First-principles data

BaP$_{2}$ [P2$_{1}$/m, No. 11] | r²SCAN | mean atomic volume: 30.3 A^3/atom